First-principles data

- [Y(C₆H₅O₇)(H₂O)₅] dissolved in water, dodecahedral, singlet, ligand bound by 1 alcohol OH and 2 carboxyl O, protonated at coordinated alcohol O; ligand, in any protonation state: citrate: B3LYP-D4/C-PCM with 12 explicit outer waters mean Y–O_carboxyl distance 2.312 Å, mean bond length from Y to the ligand's alcohol OH 2.532 Å, mean Y–O(aqua) distance 2.410 Å, H-bond count with outer waters (solute as donor) 9, total number of HBs accepted from the outer solvating waters 7